First-principles data

We ran GGA-PBE on the (110) face of cubic Ta₂ReRu in Fm3̄m, no. 225 (4.5 Å thin film) and found that its electron work function is 4.4 eV.
We ran r²SCAN on tetragonal Nb₂RuPt in P4/mmm, no. 123 and found that its average volume per atom is 16 A^3/atom.
When Al substituting for Si in SnGe6Si in P3m1 (1 in 4) is calculated with r²SCAN, the lattice parameter a is 4.060 Å, the c lattice constant is 13.44 Å, the average distance from the dopant site to its 4 nearest neighbors is 2.465 Å and the relative change in volume per atom is 0.472 %.
We ran PBE+D3(BJ) on chlorine replacing oxygen (ClO) in cinnabar-type mercuric oxide ((0001)-oriented, in-plane biaxial strain of -0.75%, 1 of 12 sites doped) and found that its energy of substitution is 0.7 eV.
When tetragonal B₂SbAs in P4̄m2, no. 115 is calculated with DFT-LDA, the calculated E_gap is 0.8 eV.
We ran GGA-PBE on As substituting for P in Mo4BCP2 in P-3m1 (1 in 8) and found that its lattice parameter a is 3.215 Å, its c lattice constant is 11.56 Å, its average distance from the dopant site to its 6 nearest neighbors is 2.648 Å and its relative change in volume per atom is 0.837 %.
We ran GGA-PBEsol on triclinic Mg₄Sn₂SiGeN₈ in P1, no. 1 and found that its average volume per atom is 13 A^3/atom.
When arsenic replacing tellurium (AsTe) (site 1 of 2) in trigonal Pt₃Se₄Te₂ in P3m1, no. 156 (substituted fraction x = 1/8) is calculated with GGA-PBE, the mean density of states in a window of roughly ±0.4 eV centred on EF is 0.278 states/eV per atom.
We ran GGA-PBEsol on Pt6AgAu5 in I4mm and found that its density ρ is 19.66 g/cc, its mean distance to the closest neighbouring atom is 2.777 Å, its lattice parameter a is 3.956 Å, its c lattice constant is 24.43 Å, its mean interatomic distance between gold and its 12 nearest neighbouring atoms is 2.860 Å and its mean interatomic distance between silver and its 12 nearest neighbouring atoms is 2.847 Å.
We ran GGA-PBEsol on Tl4Br3Cl in Pm-3m and found that its density ρ is 6.599 g/cc, its mean distance to the closest neighbouring atom is 3.251 Å, its lattice parameter a is 6.503 Å, its mean interatomic distance between bromine and its 6 nearest neighbouring atoms is 3.251 Å and its mean interatomic distance between chlorine and its 6 nearest neighbouring atoms is 3.251 Å.
When monoclinic LaCu₂InO₄ in C2/m, no. 12 is calculated with DFT-LDA (remark: doubtful: it includes the strain energy of another functional's geometry), the E_f is -1.8 eV atom⁻¹.
We ran GGA-PBE on palladium replacing platinum (PdPt) in L10 PtZn (12.5% Pd doping) and found that its mean density of states in a window of roughly ±0.4 eV centred on EF is 0.220 states/eV per atom.
We ran GGA-PBEsol on a neutral tellurium vacancy (VTe) (site 2 of 4) in monoclinic BaSrGa₄Te₈ in C2, no. 5 (supercell size: 28 atoms, reference: pure elements) and found that its ΔEf is 1.8 eV.
When rhombohedral Mg₂CdZn₂S₅ in R3m, no. 160 is calculated with GGA-PBEsol, the softest optical mode frequency at q = 0 (negative if unstable) is 37.80 cm⁻¹.
We ran rigid-ion Morse (force field) on the (0001) surface of Sc2O3 in R-3c (7.2 Å film) and found that its surface energy is 3.1 J/m2.
When the (110) face of zincblende indium bismuthide (4.8 Å thin film) is calculated with r²SCAN (remark: doubtful: it includes the strain energy of another functional's geometry), the surface energy is 0.3 J/m2.
We ran GGA-PBE on carbon replacing nitrogen (CN) (site 3 of 3) in rhombohedral Hf₄TiN₅ in R3̄m, no. 166 (20% C doping) and found that its lattice parameter a is 3.194 Å, its c lattice constant is 38.88 Å, its average distance from the dopant site to its 6 nearest neighbors is 2.219 Å and its relative change in volume per atom is 1.463 %.
When trigonal Cd₂AsCl in P3m1, no. 156 is calculated with MACE-MPA-0+D3(BJ) (machine-learned potential) (remark: doubtful: it relaxed to a cell whose proportions differ from the given one's by over 8%), the incompressibility is 32 GPa.
When the (110) surface of rock-salt TiC in Fm-3m (6.1 Å film) is calculated with DFT-LDA, the mean density of states in a window of roughly ±0.2 eV centred on EF is 0.249 states/eV per atom.
When a neutral lithium vacancy (VLi) (site 1 of 6) in orthorhombic Li₇Pb₂ in Cmmm, no. 65 (lead-rich, 36 atoms/cell) is calculated with MACE-MPA-0 (machine-learned potential), the ΔEf is 0.3 eV.
When a neutral gallium-on-indium antisite (GaIn) in a sheet of InGaS₂ (periodic cell with 36 atoms) is calculated with HSE (remark: doubtful), the CBM depth below vacuum is 4.0 eV.
We ran PET-OMat-S (machine-learned potential) on the (112̄0) face of trigonal Be₂BiI in P3m1, no. 156 (4.1 Å thin film) (remark: doubtful: the cells may differ in a second way, such as a distortion that only some of them made, so their differences needn't come from the stated change) and found that its surface energy is 0.1 J/m2.
We ran r²SCAN on a neutral gallium vacancy (VGa) in zincblende gallium nitride (periodic cell with 32 atoms) and found that its net magnetic moment of the simulation cell (spin only) is 3 μB and its maximum local spin moment is 0.503 μB.
We ran r²SCAN on a neutral C interstitial in HfNb3C4 in R-3m (32-atom cell, from the pure elements) (remark: doubtful: it includes the strain energy of another functional's geometry) and found that its ΔEf is 5.1 eV.
We ran GGA-PBE on trigonal MgCd₃Zn₄O₈ in P3m1, no. 156 and found that its calculated occupied-unoccupied gap is 0.034 eV.
We ran SevenNet-0 (machine-learned potential) on a neutral oxygen vacancy (VO) (next to 1 Ge and 2 Si) in orthorhombic SiGeO₄ in Cmmm, no. 65 (supercell size: 24 atoms, reference: pure elements) and found that its ΔEf is 4.6 eV.
We ran optB88-vdW on NaLi2Bi3S6 in C2/m and found that its E_f is -1.0 eV atom⁻¹.
When a nanosheet of rhombohedral LaYGeI₂ in R3m, no. 160 (N = 2 layers) is calculated with HSE (remark: doubtful: the run may have ended in a false, metastable or unconverged electronic or spin state), the ionisation energy is 4.4 eV.
We ran GGA-PBE on orthorhombic HfTa₃Si₄ in Pmm2, no. 25 and found that its lattice parameter a is 3.372 Å, its b-axis lattice constant is 7.995 Å, its c lattice constant is 4.910 Å, its density ρ is 10.46 g/cc, its mean distance to the closest neighbouring atom is 2.672 Å and its mean interatomic distance between hafnium and its 12 nearest neighbouring atoms is 2.923 Å.
When trigonal titanium dioxide (TiO₂) in P3₁21, no. 152 is calculated with GGA-PBEsol, the E_f is -3.1 eV atom⁻¹. In experiments on TiO2 (phase not stated), the formation enthalpy is -939.7 kJ/mol, or -3.246 eV/atom (298.15 K).
When a neutral W-on-Nb antisite in NbW2Mo2C5 in P3m1 (40-atom cell, from the pure elements) is calculated with r²SCAN, the ΔEf is 0.1 eV.
When rhombohedral BaPbSSe in R3m, no. 160 is calculated with GGA-PBE, the me* is 0.26 mₑ.